First-principles data

binary-encounter-Bethe (BEB) theory on G0W0 levels//ωB97X-D3(BJ) run on gaseous HfCp(NMe2)3, name: (cyclopentadienyl)tris(dimethylamido)hafnium (remark: not checked against measurements) finished: Maxwellian electron-impact ionization rate coefficient at Te = 2 eV = 2.1e-15 m³/s, Maxwellian electron-impact ionization rate coefficient at Te = 3 eV = 1.3e-14 m³/s, Maxwellian electron-impact ionization rate coefficient at Te = 5 eV = 7.1e-14 m³/s, Maxwellian electron-impact ionization rate coefficient at Te = 10 eV = 3.3e-13 m³/s